Calculated properties

Task: estimate the r2SCAN+rVV10 result for the band of the antisymmetric Si-C stretch of CH3 bonded to Si (mixed with the rock of CH3 bonded to Si; skeletal bend at Si bonded to two C, N and O; one mode per cell) at the reacting site after the step O-H* + SiMe3(NEt2) → O-SiMe2(NEt2)* + CH4 on amorphous SiO$_{2}$ surface carrying 4.1 × 10¹⁴ OH/cm² (1.5 nm² cell) (remark: not checked against measurements; one small patch, and a learned potential made the glass; the product may have lower forms).
Answer: infrared intensity (per cell, field normal to the surface) 0.4 km/mol